Computed values

Crystal & Space group & Functional & Calculated energy band gap [eV] \\
\hline
trigonal CuNi$_{2}$ScTe$_{8}$ & P$\bar{3}$m1 & r2SCAN+rVV10 & 0.00 \\